formula & space group & case & experimental value & theory & calculated band gap [eV] \\
\hline
AgGaS$_{2}$ (silver gallium sulfide) & R$\bar{3}$m & - & AgGaS2 (chalcopyrite, I-42d): band gap = 2.73 eV (300 K) & DFT-HSE06 & 1.80 \\
BaRu$_{2}$P$_{2}$ (barium ruthenium phosphide) & Fmmm & - & - & r²SCAN+SOC & 0.00 \\
CsNaMg$_{2}$As$_{2}$ (cesium sodium magnesium arsenide) & P4mm & - & - & DFT-HSE06 & 1.41 \\
CsK2BiF6 & R3 & at 3 GPa & - & DFT-HSE06 & 6.24 \\
Co$_{2}$RhAl$_{3}$ intermetallic & Cmmm & in the unit cell of Ru$_{2}$RhAl$_{3}$ & - & DFT-HSE06 & 0.00 \\
In2SeS & R3m & on the lattice of Y2SeS & - & DFT-PBEsol & 0.00 \\
phenacite-type Ge$_{3}$N$_{4}$ & - & - & - & M06-SX & 4.31 \\
Cs2RbBi3Te2SSe3 & P1 & - & - & DD-RSH-CAM & 1.68 \\
LiScSe$_{2}$ (lithium scandium selenide) & P$\bar{3}$m1 & - & - & r²SCAN0 & 2.90 \\
Zr$_{3}$Nb$_{3}$N$_{4}$ (zirconium niobium nitride) & R32 & - & - & DFT-r2SCAN & 0.00 \\
LuYO$_{3}$ (lutetium yttrium oxide) & P2$_{1}$/m & - & - & DFT-HSE06 & 3.73 \\
ZrAg$_{2}$ intermetallic & I4/mmm & in the unit cell of YAg$_{2}$ & - & DFT-r2SCAN & 0.00 \\